DFT results

Compound, System, Method, Remark, Result
"slab model of the monoclinic Hf0.5Zr0.5O2 (-101) surface (P21/c, free-standing, 8 cation layers)", "Hf and Zr ordered in alternating planes, 1 × (O → 2 F) per face per 35 Å² surface cell", one-shot HSE06 on r2SCAN+rVV10 orbitals and geometries, not checked against measurements; the k-mesh can miss a band edge, "electron affinity from the bulk CBM, averaged over both surfaces 3.95 eV"
"slab model of the monoclinic HfO2 (-111) surface (P21/c, free-standing, 5 cation layers)", NH-for-O exchange at a coverage of 4 per 44 Å² on each surface, one-shot HSE06 on r2SCAN+rVV10 orbitals and geometries, not checked against measurements; sensitive to the arrangement of H; the k-mesh can miss a band edge, "electron affinity from the bulk CBM, averaged over both surfaces 0.35 eV"
"slab model of the orthorhombic Pca21 ZrO2 (111) surface (free-standing, 5 cation layers)", "polar axis along c, 2 O replaced by NH on each surface per 46 Å² cell", one-shot HSE06 on r2SCAN+rVV10 orbitals and geometries, not checked against measurements; sensitive to the arrangement of H; the k-mesh can miss a band edge, "electron affinity χ of the positively poled surface, referenced to the bulk conduction band minimum 0.62 eV; bulk-based EA of the negatively polarized surface 2.02 eV"